{"compound": "ordered zinc-blende SiGe", "space_group": "F-43m, #216", "system": "P_i diffusion, -1 charge state", "method": "HSE06", "ΔE_m for 3D migration [eV]": 0.71}
{"compound": "hexagonal La2O3", "system": "Ag_i diffusion, +1 charge state", "method": "HSE06", "remark": "this method missed its lab check", "migration barrier in the (0 0 1) plane [eV]": 0.72}
{"compound": "α-quartz SiO2", "system": "Cr_i diffusion, neutral, unpaired electrons: 4", "method": "RPA+ on r2SCAN's orbitals", "remark": "this method missed its lab check", "diffusion barrier along [0 0 1] [eV]": 1.02}
{"compound": "Zn4Se3S", "space_group": "P-43m", "system": "S migration by the interstitial mechanism, path: the easiest", "method": "r2SCAN on a learned potential's paths", "barrier height for migration [eV]": 0.50}
{"compound": "Si", "system": "B migration by the vacancy mechanism, diamond-cubic, on Si's site, paired with a vacancy of Si, charge -1, unpaired electrons: 2", "method": "HSE06", "remark": "this method missed its lab check", "ΔE_m for three-dimensional migration [eV]": 2.24}
{"compound": "rock-salt KI", "system": "potassium vacancy migration, -1 charge state", "method": "HSE06", "migration energy for a nearest-neighbour jump of 5.02 Å [eV]": 0.56}
{"compound": "diamond-cubic C", "system": "vacancy-assisted diffusion of substitutional germanium on carbon sites, -2 charge state", "method": "HSE06", "remark": "this method missed its lab check", "ΔE_m for three-dimensional migration [eV]": 8.47}
{"compound": "zinc-blende InP", "system": "vacancy-assisted diffusion of substitutional silicon on indium sites, -2 charge state", "method": "HSE06", "remark": "this method missed its lab check", "ΔE_m for three-dimensional migration [eV]": 3.14}
{"compound": "hexagonal BN", "system": "S_i diffusion, -2 charge state", "method": "r2SCAN", "remark": "this method missed its lab check", "migration barrier in the (0 0 1) plane [eV]": 0.91}
{"compound": "Ba2ZnSb2", "space_group": "Ibam", "system": "Zn migration by the interstitial mechanism, charge: 2, path: the easiest", "method": "HSE06 on a learned potential's paths", "barrier height for migration [eV]": 0.88}
{"compound": "SrTiO3", "system": "C migration by the interstitial mechanism, tetragonal, charge +4", "method": "RPA+ on r2SCAN's orbitals", "remark": "this method missed its lab check", "ΔE_m for three-dimensional migration [eV]": 2.15}
{"compound": "zircon-type ZrSiO4", "system": "C_i diffusion, -2 charge state", "method": "RPA+ on HSE06's orbitals", "remark": "this method missed its lab check", "diffusion barrier along [1 0 0] [eV]": 1.48}
{"compound": "polar orthorhombic HfO2", "system": "Ru_i diffusion, +2 charge state", "method": "HSE06", "remark": "this method missed its lab check", "diffusion barrier along [0 0 1] [eV]": 3.81}
{"compound": "zinc-blende GaP", "space_group": "F-43m, #216", "system": "Co_i diffusion, +1 charge state, unpaired electrons: 2", "method": "r2SCAN", "ΔE_m for 3D migration [eV]": 0.59}
{"compound": "ordered ferroelectric HfZrO4", "system": "Co_i diffusion, neutral, unpaired electrons: 1", "method": "HSE06", "remark": "this method missed its lab check", "diffusion barrier along [1 0 0] [eV]": 1.67}
{"compound": "wurtzite GaN", "system": "W_i diffusion, +3 charge state, unpaired electrons: 1", "method": "RPA+ on r2SCAN's orbitals", "remark": "this method missed its lab check", "migration barrier in the (0 0 1) plane [eV]": 1.44}